Computed values

At the optB88-vdW//rev-vdW-DF2 level, the reaction N2H4* → 2 NH2* on Ru(0001) precovered with 1.3 (EtCp) per nm² (periodic surface cell of 1.59 square nanometres) (remark: the same calculation in rev-vdW-DF2 missed its lab check on clean surfaces' barriers; the clean surface's cell may differ in width) shows a transition-state energy relative to that on the clean surface, both referenced to the gas phase of 0.27 eV.